the gas-phase reaction Os(CO)5 → Os(CO)4 + CO
functional: PBE0-D3(BJ)
Os-C distance to the leaving ligand in the reactant: 1.952 Å
total Wiberg-Mayer bond order to the leaving ligand: 0.83
relaxed force constant of the bond that breaks: 305 N/m
Bader charge on the leaving ligand in the reactant: -0.14 e
electronic dissociation energy to unrelaxed fragments: 275 kJ/mol